Simulation summary

crystal & space group & method & remark & net moment [μB per atom] \\
\hline
orthorhombic silver hafnium titanium oxide (Ag$_{2}$HfTiO$_{5}$) & Cmm2 & r²SCAN & - & 0.0 \\
hexagonal terbium chromium telluride (Tb$_{6}$CrTe$_{2}$) & P-62m & r²SCAN & 4f moments left out & 0.1 \\
rhombohedral chromium osmium oxide (Cr$_{2}$Os$_{2}$O$_{11}$) & R-3m & r2SCAN+U+rVV10 & - & 0.0 \\
cubic Fe-Co-Al compound Fe$_{3}$Co$_{2}$Al$_{8}$ & I-43m & r²SCAN & - & 0.0 \\
cubic Ta-Co compound TaCo & Pm-3m & r²SCAN & - & 0.9 \\
monoclinic dysprosium zirconium nitride (DyZr$_{3}$N$_{2}$) & P2/m & r²SCAN & 4f moments left out & 0.0 \\
tetragonal strontium calcium silver fluoride (SrCaAgF$_{5}$) & P4/mmm & r²SCAN & - & 0.0 \\
orthorhombic Ba$_{2}$PtSiO$_{6}$ & Pnma & r²SCAN & - & 0.0 \\